First-principles data

Calculations on a gain peak (mostly the O-H stretch of weakly hydrogen-bonded OH bonded to Si; the 2nd highest in wavenumber of 3 such) in the infrared difference spectrum (after less before, reacting groups only, field normal to the surface, 20 cm-1 line width) of the step O-H* + MoOCl4 → O-MoOCl3* + HCl on α-cristobalite SiO2(101) with 4.9 single silanols per nm² (1.6 nm² cell) with r2SCAN+rVV10 (remark: not checked against measurements; the product may have lower forms) yield an IR band strength gained per cell, quoted for a single line with the same peak height of 13 km/mol.